Formula & Space group & System & Method & Remark & Result \\
\hline
α-aluminium oxide & R-3c & $\mathrm{Ti_{Al}}$-$\mathrm{Mg_{Al}}$ & HSE06 & - & binding energy (positive if they attract) (Mg_Al(0) + Ti_Al(+1) → Mg_Al–Ti_Al(+1)) 0.20 eV; binding energy (positive if they attract) (Mg_Al(-1) + Ti_Al(+1) → Mg_Al–Ti_Al(0)) 0.57 eV; binding energy (positive if they attract) (Mg_Al(-1) + Ti_Al(0) → Mg_Al–Ti_Al(-1)) 0.10 eV; binding energy (positive if they attract) (Mg_Al(-1) + Ti_Al(-1) → Mg_Al–Ti_Al(-2)) -0.46 eV \\
ordered Hf$_{0.5}$Zr$_{0.5}$O$_2$ & Pc & $\mathrm{La_{Hf}}$-$\mathrm{La_{Hf}}$, alloy in an ordered configuration & r2SCAN & La_Hf–La_Hf(-2) can rearrange into a lower defect; La_Hf–La_Hf can rearrange into a lower defect & binding energy (positive if they attract) (La_Hf(-1) + La_Hf(-1) → La_Hf–La_Hf(-2)) -0.27 eV \\
zinc(II) oxide (ZnO) & - & $\mathrm{v_{O}}$-$\mathrm{Ga_{Zn}}$ & r2SCAN & - & binding energy (positive if they attract) (Ga_Zn(+1) + v_O(+2) → Ga_Zn–v_O(+3)) -1.15 eV; binding energy (positive if they attract) (Ga_Zn(+1) + v_O(0) → Ga_Zn–v_O(+1)) -0.45 eV \\
monoclinic zirconium oxide & P2$_1$/c & $\mathrm{Sr_{Zr}}$-$\mathrm{Al_{Zr}}$ & r2SCAN & - & binding energy (positive if they attract) (Al_Zr(-1) + Sr_Zr(-2) → Al_Zr–Sr_Zr(-3)) 0.25 eV \\
wurtzite GaN & P63mc & Cd on Ga's site next to Fe on Ga's site & HSE06 & - & binding energy (positive if they attract) (Cd_Ga(+1) + Fe_Ga(0) → Cd_Ga–Fe_Ga(+1)) 0.38 eV; binding energy (positive if they attract) (Cd_Ga(0) + Fe_Ga(0) → Cd_Ga–Fe_Ga(0)) 0.35 eV; binding energy (positive if they attract) (Cd_Ga(-1) + Fe_Ga(0) → Cd_Ga–Fe_Ga(-1)) 0.07 eV \\
quartz (silicon dioxide) & P3$_2$21 & $\mathrm{F_{i}}$-$\mathrm{N_{O}}$ & HSE06 & N_O–F_i can rearrange into a lower defect; F_i(+1) can rearrange into a lower defect; F_i can rearrange into a lower defect & binding energy (positive if they attract) (Fermi level at the valence band's top) 2.18 eV \\
monoclinic HfO2 & P21/c & La on Hf's site next to Lu on Hf's site & HSE06 & - & binding energy (positive if they attract) (La_Hf(-1) + Lu_Hf(-1) → La_Hf–Lu_Hf(-2)) -0.15 eV \\
beta-gallia & C2/m & $\mathrm{v_{Ga}}$-$\mathrm{Al_{Ga}}$ & PBE0 & the host may rearrange around Al_Ga–v_Ga(-2); Al_Ga–v_Ga can rearrange into a lower defect; the host may rearrange around v_Ga(-2); v_Ga can rearrange into a lower defect & binding energy (positive if they attract) (Al_Ga(0) + v_Ga(-2) → Al_Ga–v_Ga(-2)) 0.06 eV \\
rutile stannic oxide & - & $\mathrm{Ta_{Sn}}$-$\mathrm{Sb_{Sn}}$ & HSE06 & - & binding energy (positive if they attract) (Fermi level at the valence band's top) -0.32 eV; binding energy (positive if they attract) (Fermi level at mid-gap) -0.32 eV; binding energy (positive if they attract) (Fermi level at the conduction band's bottom) -0.32 eV; binding energy (positive if they attract) (between neutral defects) -0.32 eV \\
gallium(III) arsenide (GaAs) & - & $\mathrm{Sn_{Ga}}$-$\mathrm{S_{As}}$ & r2SCAN & - & binding energy (positive if they attract) (S_As(+1) + Sn_Ga(+1) → S_As–Sn_Ga(+2)) -0.45 eV \\
2H-tungsten disulphide & - & $\mathrm{v_{S}}$-$\mathrm{Re_{W}}$ & HSE06 & the donor level of Re_W is probably too deep & binding energy (positive if they attract) (Re_W(+1) + v_S(0) → Re_W–v_S(+1)) 0.08 eV; binding energy (positive if they attract) (Re_W(0) + v_S(0) → Re_W–v_S(0)) 1.01 eV; binding energy (positive if they attract) (Re_W(0) + v_S(-1) → Re_W–v_S(-1)) 1.19 eV \\
3C-silicon carbide & F-43m & $\mathrm{H_{i}}$-$\mathrm{H_{i}}$ & r2SCAN & - & binding energy (positive if they attract) (H_i(+1) + H_i(+1) → H_i–H_i(+2)) -0.32 eV; binding energy (positive if they attract) (H_i(-1) + H_i(+1) → H_i–H_i(0)) 1.44 eV \\